Computed values

Crystal & Space group & Functional & Formation energy [eV/atom] \\
\hline
tetragonal In2Ga2BAs5 & I-4m2, no. 119 & DFT (LDA) & -0.05 \\